Calculated properties

| Formula | Symmetry | Case | Method | Remark | Result |
|---|---|---|---|---|---|
| Ni2Si (dinickel silicide) | Pnma, No. 62 | vacancy-mediated migration of Li, Ni sublattice, paired with V_Ni, lattice parameters b < a < c, rich limits at the elemental references or the onset of spontaneous vacancy formation, other compounds not considered | optB86b-vdW on r²SCAN geometries | the same calculation in r2SCAN missed its lab check; diffusion in real samples may be far faster | activation energy for diffusion including vacancy formation in the nickel-rich limit 2.37 eV; activation energy for diffusion including vacancy formation in the silicon-rich limit 1.56 eV |
| bilayer with PtS2 below and PtSSe above, AbC AcB stacking, PtSSe layered Se-Pt-S from the bottom | - | stacking notation starts at the bottom, capitals mark anions, common in-plane lattice imposed on the layers | HSE06 on r²SCAN+rVV10 geometries | not checked against measurements | calculated electronic band gap 1.73 eV |
| a-SiO2 with OH coverage of 4.1 nm⁻² | - | O atom (in a molecule with no bond to the surface; bonded to H and Si; accepting an H bond from O, donating an H bond to O) of intact adsorbed SiMe3(OH), surface coverage 0.69 nm⁻² | r²SCAN ΔSCF on r²SCAN+rVV10 geometries | not checked against measurements; one small patch, and a learned potential made the glass; the surface is metastable, as it has a lower form | core-level O 1s binding-energy shift (relative to O bonded to H and Si in gaseous SiMe3(OH)) -0.33 eV; initial-state part of the O 1s shift (relative to O bonded to H and Si in gaseous SiMe3(OH)) 0.75 eV; final-state (screening) part of the O 1s shift (relative to O bonded to H and Si in gaseous SiMe3(OH)) -1.08 eV |
| splitting of MoO2(OH)-OMoO2OH (model cluster for MoO3) at its Mo–O bond by aqueous HF with two etchant molecules taking part | - | 3 extra explicit H2O, [preassociated etchant] = 1 M, via initial coordination of the entering group to the metal | ωB97M-V/C-PCM//B3LYP-D4 | this method missed its lab check; includes the metal's uptake of water; the metal may hold too few waters; forms with a further bridge, which can be much lower, were left out | Gibbs energy change ΔG for forming the prereaction complex from the separated reactants at 25 °C 1.8 kJ/mol; relative Gibbs energy of TS1 (Mo-F formation, 25 °C, separated reactants taken as zero) 0.8 kJ/mol; Gibbs free energy of the first intermediate (bond intact, new non-water ligand on the metal) relative to the separated reactants at 25 °C -43.4 kJ/mol; free energy of the third transition state (Mo-O bond breaking) with respect to the isolated reactants at 25 °C -28.3 kJ/mol |
| hydroxylated wurtzite ZnO(0001) with a bridging OH density of 5.6 × 10¹⁴ cm⁻² | - | Hf atom (bonded to 4 N, and to 2 O of the surface) of intact adsorbed Hf(NMe2)4, surface coverage 0.92 nm⁻² | PBEsol ΔSCF on r²SCAN+rVV10 geometries | its lab check passed, but had no case like this; the slab has an unscreened polarization field; the slab's own field lowers the top's lines by roughly 0.2 eV against the substrate's; its calibration, in a metal, may not carry over; a bond of the surface opens; less sure for a transition metal in a compound | Hf 4f7/2 BE (vs. E_vac of the adsorbate-free surface, one-point calibration to experiment) 18.27 eV |
| process OsF5(g) + e⁻ → OsF4(g) + F⁺(g) + 2e⁻ | - | - | CCSD(T)//ωB97X-D3(BJ) | not checked against measurements; a ground state's spin is unsure | thermochemical threshold at 0 K 20.33 eV |
| amorphous InGaO_x (In/Ga = 1/2) | - | O atom (neighbours Ga at 1.81 Å (which has 4 O), In at 2.08 Å (5 O), In at 2.26 Å (5 O); 2.54 Å from the defect) at an O vacancy (charge 0; the missing O was bonded to 2 In and 1 Ga; nearest metals Ga at 1.5 Å, In at 1.8 Å, In at 2.3 Å, Ga at 3.4 Å and Ga at 3.4 Å) | DFT (r2SCAN) | not checked against measurements; a learned potential made the glass; with the core hole its sign may differ | O 1s BE shift (initial state only) vs. mean O BE of the defect-free film -0.10 eV; defect-induced initial-state shift in the O 1s binding energy of the same atom 0.40 eV |
| HfO2/SiO2/Si(110) | - | Hf atom (bonded to 5 O at 2.00 to 2.07 Å; 2.7 Å from the defect's centre; 2.1 Å into the amorphous HfO2 from the SiO2/HfO2 interface nearest the channel's lower face) at interstitial H (charge +1; 2.4 Å into the amorphous HfO2 from the SiO2/HfO2 interface nearest the channel's lower face) in a stack | HSE06 ΔSCF | atoms' shifts narrowly missed their lab check; one small model of the interface; without the defect, a final state kept from drawing electrons into an empty level; a final state kept from drawing electrons into an empty level; the frozen core made Hf's shifts 21% too large in test molecules | Hf 4f CLS vs. the same atom with the defect absent 0.69 eV |
| Ru(0001), with a full layer of H in fcc hollows | - | O atom (in a molecule with no bond to the surface; bonded to C and Hf; O-C 1.39 Å, O-Hf 1.93 Å; one of 3 alike) of intact adsorbed Hf(OMe)4, coverage 0.99 per nm² | r²SCAN on r²SCAN+rVV10 geometries | the hole is probably overscreened in this small cell | final-state Bader charge of O, including the core-hole charge -0.71 e; Bader electron gain ΔN of the adsorbate in response to core ionization (overestimates the transferred charge) 0.22 |
| 2×1-reconstructed Si(100) slab with both atoms of every dimer singly Cl-terminated | - | F atom (bonded to Si of the surface; 2.0 Å below the adsorbate-free surface's top heavy atom) of reacted SF4 (split into F2S (with no bond to the surface) and 2 × F (on Si)), surface coverage 0.85 nm⁻² | PBEsol ΔSCF on r²SCAN+rVV10 geometries | its lab check passed, but had no case like this; other products may be lower | F 1s BE (vs. E_vac of the adsorbate-free surface, one-point calibration to experiment) 691.00 eV |
| corundum (aluminium oxide) | - | substitutional As impurity at the Al site, N↑ − N↓ equivalent to 0 μB at q = -2 and 1 μB at q = -3 | hybrid DFT (HSE06) | one charge is never the lowest (negative U); from an extrapolated curve; such barriers missed their lab check, and real ones can be far lower | electron capture barrier from Marcus theory (initial charge state -2) 0.32 eV |
| dissociation of adsorbed ScBr3 into adsorbed ScBr2 and Br on CH3CH(CH2)CH3-precovered Al/Sc-terminated Al3Sc(111) (3.4 CH3CH(CH2)CH3/nm²) | - | 1.16 nm² surface supercell | harmonic transition-state theory on rev-vdW-DF2 | this method missed its lab check on clean surfaces' barriers; the barrier may be too high, as the path starts above the reactants' lowest state; the saddle has no imaginary mode on a rigid slab; the layer rearranges into a higher form than its reference, and a lower one may exist; any barrier to entering the layer is left out; may be too fast, as any rise to the separated fragments isn't counted | decadic logarithm of the reactive sticking coefficient at 300 °C in the absence of blocking by the layer -0.1 |
| H2(ads) → 2 H(ads) on Si-terminated tetragonal WSi2(112), N precoverage 9.6 nm⁻² | - | 1.24 nm² surface supercell | harmonic transition-state theory on RPBE//rev-vdW-DF2 | the layer has a lower arrangement that the search missed; the surface itself rearranges; counts from the reactant's rearranged layer; the top may be too high, as its layer is in a higher form than the reactant's; may include a further rebuilding of the surface | decadic logarithm of the reactive sticking coefficient at 300 °C in the absence of blocking by the layer -16.0 |
| planar-constrained hexagonal h-Zn0.67Mg0.33O doped with Y on 12.5% of cation sites and charge-balanced by 6.25% cation vacancies | - | stress-free, Zn23Mg16Y6O48 SQS supercell, one configuration | r²SCAN+rVV10 | - | average QTAIM atomic charge of Zn 1.29 e; average QTAIM atomic charge of Mg 1.74 e; average QTAIM atomic charge of Y 2.15 e; average QTAIM atomic charge of O -1.47 e |
| OSG network (SiCOH) of composition Si32C16O48H32 whose bridging units are 25% CH2 | - | reaction Si-C + HBr → Si-Br + H-C of one molecule with one Si-C bond, lowest identified by screening such bonds | PBE0-D3(BJ) on r²SCAN+rVV10 geometries | the same calculation in r2SCAN+rVV10 missed its lab check on reaction energies; the glass is a bond-switching model | overall reaction energy from the free gas molecule and guest-free glass to the product (negative if downhill) -1.20 eV |
| RuAl (ruthenium monoaluminide) | Pm-3m, No. 221 | atomic H adsorbate on the (110)-oriented surface, bulk-terminated stepped (5 4 -1) surface, step edge along [1-11], terrace width 10.9 Å, one H per 10.3 Å of step length, step site coordinated to 1 Ru at the foot of the step and 1 Ru at the step edge | r²SCAN+rVV10 on rescaled PBEsol geometries | not checked against measurements; run without spin, though a magnetic state may lie lower | ΔE vs. lowest-energy terrace site 0.18 eV |
| Er-substituted Pbca ZrO2 (antipolar orthorhombic), Er/(all cations) = 6.25%, compensating O vacancy site fraction = 1.56% | - | epitaxially strained to the (001) plane of the polar phase at +2% biaxial strain, in its own lowest-energy orientation, single Zr30Er2O63 SQS | DFT-LDA | not checked against measurements | energy relative to the polar orthorhombic Pca2_1 film -20.3 meV per formula unit |
| monoclinic HfO2 | P21/c | interstitial W, net spin 0 μB at charge +4 and 1 μB at charge +3 | DFT (r2SCAN) | the spin is unsure; this method missed its lab check | E(4+/3+) - E_VBM 1.63 eV; E_CBM - E(4+/3+) 2.96 eV |
| H interstitial close to the Ge(001)/HfO2 interface | - | 3.9 Å into the Ge from interface 1, the upper (001) face of Ge against HfO2, bonded to 1 Ge at charge +1, bonded to 1 Ge at charge -1 | hybrid DFT (HSE06) | one site in one model; its depth differs with its charge | total spin magnetization in charge state -1 0.00 μ_B; H–Ge bond length, the shortest bond of the H atom, in charge state -1 1.753 angstrom; intrinsic atomic orbital (IAO) partial charge of H in charge state -1 -0.15 e |
| amorphous InZnO_x (In/Zn = 1/2) | - | In atom (bonded to 6 O; to 5 O without the defect; 3.42 Å from the defect) at an O vacancy (charge +2; the missing O was bonded to 1 In and 3 Zn; nearest metals Zn at 2.3 Å, In at 2.4 Å, Zn at 2.8 Å, Zn at 2.9 Å and Zn at 3.0 Å) | DFT (r2SCAN) | such values missed their lab check, which had only other elements; a learned potential made the glass; the sign means little, as η is near 1 | ¹¹⁵In quadrupolar coupling constant C_Q -281 MHz; quadrupole asymmetry parameter η 0.90 |
| zinc-blende carborundum | - | substitutional Au impurity at the Si site, 3C polytype, charge +1, spin 1, about C1 symmetry | r²SCAN on HSE06 geometries | the ground state is unsure | total net spin on gold atoms 0.36 electrons; total net spin on carbon atoms 1.48 electrons; total net spin on silicon atoms 0.15 electrons |
| MoN (molybdenum mononitride) | Pnma, No. 62 | bound He–vacancy pair, with the vacancy on the N site, | r²SCAN+rVV10 on rescaled r²SCAN geometries | not checked against measurements | log10 of the vacancy concentration per host atom required to trap 50% of the He at 100 °C -11.1; log10 of the vacancy concentration per host atom required to trap 50% of the He at 400 °C -6.6; log10 of the vacancy concentration per host atom required to trap 50% of the He at 800 °C -4.6 |
| amorphous Ga-Zn oxide (Ga:Zn = 1:2) | - | O atom (bonded to 3 Zn; 3.40 Å from the defect) at an O vacancy (charge +2; the missing O was bonded to 2 Ga and 1 Zn; nearest metals Zn at 2.8 Å, Ga at 2.9 Å, Ga at 3.0 Å, Zn at 3.0 Å and Ga at 3.3 Å) | DFT (r2SCAN) | not checked against measurements; a learned potential made the glass; includes a lasting rearrangement of the glass; without the cell's charged background, about 0.2 eV higher per unit of positive charge; with the core hole its sign may differ | O 1s BE shift (initial state only) vs. mean O BE of the defect-free film -0.56 eV; defect-induced initial-state shift in the O 1s binding energy of the same atom 0.12 eV |
| interstitial H near the interface of HfO2 on GaAs(110) | - | 0.0 Å into the GaAs from interface 2, the lower (110) face of GaAs against HfO2, bonded to 1 H at charge +1, bonded to 1 Hf at charge -1 | DFT (r2SCAN) | one site in one model; a metastable level in HSE06; the defect moves or rebonds away from this site; the same calculation in HSE06 missed its lab check | (0/-1) charge transition level above the VBM of GaAs 0.32 eV |
| interstitial H in amorphous In-Sn-Zn oxide (In:Sn:Zn = 1:1:1) | - | 150-atom sample no. 2 | HISS + transition-state theory with r²SCAN prefactors | a learned potential made the glass; the activation energy is too high, to judge by measurements on In-Ga-Zn oxides | E_a(D) of the defect (q = +1, 100–400 °C) 1.77 eV; log10 of the frequency factor D_0 for diffusion in cm²/s, charge +1, 100–400 °C -0.5 |
| MoSi2 | - | (3 3 -2) surface, C11b structure, unreconstructed, vicinal to (110), third lowest-energy edge termination in PBEsol at midway chemical potentials, whose least coordinated atom is Mo with 5 neighbours, with 1 fewer Si atom per period than the crystal and its terraces would have | LDA on rescaled PBEsol geometries | not checked against measurements | vacuum work function 4.08 eV |
| GaN (gallium mononitride) | - | Au interstitial defect, charge 0, spin 1/2, about C1 symmetry, nucleus: Au with 2 N at 1.99 to 2.04 Å and 5 Ga at 2.29 to 2.69 Å, part of the defect, 2.29 Å from the atom with the most spin | r²SCAN on HSE06 geometries | - | local spin population from Voronoi analysis 0.011 electrons |
| Rh2Si | Pnma, No. 62 | Co2Si-type cell with c > a > b, [010] shear loading on (101), otherwise stress-free | DFT (r2SCAN) | - | deformation energy (1.4% strain in shear) 0.9 meV/atom; deformation energy (3.5% strain in shear) 5.9 meV/atom; deformation energy (7% strain in shear) 23.0 meV/atom; deformation energy (10.5% strain in shear) 48.7 meV/atom; deformation energy (12.2% strain in shear) 63.3 meV/atom; deformation energy (14% strain in shear) 77.9 meV/atom |
| beta-gallia | - | complex formed by a substitutional Li impurity at the Ga site and a substitutional In impurity at the Ga site, charge -1, spin 1/2, on the Ga site with 4 O at a mean 1.84 Å and the Ga site with 6 O at a mean 2.00 Å, about C1 symmetry, nucleus: Ga with 6 O at 1.84 to 2.12 Å, 4.21 Å from the atom with the most spin | DD-PBE0 on HSE06 geometries | the isotropic part lacks core polarization | gallium-69 contact hyperfine constant -6.54 MHz; Ga-69 dipolar hyperfine constant A_dip (A∥ = A_iso + 2A_dip) 0.36 MHz |
| heteroepitaxial Si0.75Ge0.25 on Si(001) constrained to the substrate's in-plane lattice constant | - | Si atom (bonded to 1 H at 1.68 Å, 3 Si at 2.33 to 2.34 Å and 1 Ge at 2.57 Å; bonded to the added H; 7.8 Å into the Si0.75Ge0.25 from the other interface) at interstitial H (charge -1; 7.8 Å into the Si0.75Ge0.25 from the interface) in a stack | HSE06 ΔSCF | atoms' shifts narrowly missed their lab check; one small model of the interface; the frozen core made Si's shifts 12% too large in test molecules | E_B(Si 2p) − ⟨E_B⟩(Si 2p inside defect-free Si0.75Ge0.25) -0.41 eV |
| WO3 | P21/c | Pt on W's site | r²SCAN with HSE06 band edges | such peaks were too low in GaN | peak emission energy E_em for hole capture at charge -2 (if radiative) 0.89 eV |
| amorphous GaZnO_x (Ga/Zn = 2/1) | - | O atom (bonded to 2 Ga and 1 Zn; 3.00 Å from the defect) at interstitial H (charge -1; as H on metal; nearest metals Ga at 1.6 Å, Zn at 2.1 Å, Ga at 2.3 Å, Ga at 2.9 Å and Ga at 3.1 Å) | LAK on r²SCAN geometries | such values missed their lab check; a learned potential made the glass; usually not the lowest form at this charge; includes a lasting rearrangement of the glass | ¹⁷O NMR quadrupolar coupling parameter C_Q 4.11 MHz |